Calculations on Ho2Se3 (No. 70) with HSE (remark: 4f levels left out) yield a calculated minimum direct band gap of 2.00 eV.